Simulation summary

| Formula | Space group | Method | Remark | Highest Γ-point phonon frequency [cm⁻¹] |
|---|---|---|---|---|
| Ti2WCu6 | P6/mmm | PET-MAD-S 1.6 (machine-learned potential) | without LO-TO splitting | 268 |